Calculated properties

We ran r2SCAN on B migration by the interstitial mechanism in NbAl3 (I4/mmm) (at the highest saddle for diffusion in three dimensions, B next to 3 Al and 1 Nb) and found that its shortest B-Al distance is 1.93 Å, its shortest B-Nb distance is 2.00 Å, its distance of B from the nearest ideal Al site is 1.27 Å and its length of B's hop is 2.87 Å.